DFT results

Task: estimate the DFT-LDA result for O4 Si1 Sn1 (space group Cmmm) (on the lattice of GeSiO4).
Answer: lowest optical phonon frequency at Γ (imaginary shown as negative) -148.0 1/cm and mean high-frequency relative permittivity 3.595

Q: What does DFT-LDA give for Al1 As3 Ga2 (space group P3m1) (-2.4% biaxial strain in the (10-10) plane)?
A: The lowest optical phonon frequency at Γ (imaginary shown as negative) is 51.55 1/cm.

Task: estimate the r²SCAN+rVV10 result for As1 B1 (space group P63/mmc) (-0.5% biaxial strain in the (0001) plane).
Answer: lowest optical phonon frequency at Γ (imaginary shown as negative) 27.46 1/cm

Q: What does vdW-DF2 give for 4H-Cu (space group P63/mmc)?
A: The lowest optical phonon frequency at Γ (imaginary shown as negative) is 56.72 1/cm.

Task: estimate the DFT-LDA result for fluorite MgF2.
Answer: lowest optical phonon frequency at Γ (imaginary shown as negative) 279.2 1/cm, mean high-frequency relative permittivity 2.174, n_avg (long-wavelength limit, mean over directions) 1.474 and double refraction (n_e − n_o) 0.000
Measurements on MgF2 (P42/mnm) find a refractive index of 1.38 (at 500 nm) and a size of the birefringence of 0.012 (single crystal, green light, optically positive). Measurements on MgF2 (rutile, P42/mnm) find an electronic permittivity of 1.9.

Q: What does DFT (PBEsol) give for α-quartz SiO2 (space group P3221) (-4.5% biaxial strain in the (0001) plane, other dimensions held)?
A: The lowest optical phonon frequency at Γ (imaginary shown as negative) is 140.5 1/cm and the mean high-frequency relative permittivity is 2.617.
Experimentally, unstrained SiO2 (α-quartz, P3121) has an electronic permittivity of 2.4.

Q: What does MACE-MPA-0 (machine-learned potential) give for Ge4 Pd2 Pt1 Ru1 (space group Pm)?
A: The lowest optical phonon frequency at Γ (imaginary shown as negative) is 73.01 1/cm.

Task: estimate the PBE+D3(BJ) result for B2 N1 P1 (space group Cmm2) (at 3 GPa).
Answer: lowest optical phonon frequency at Γ (imaginary shown as negative) 14.33 1/cm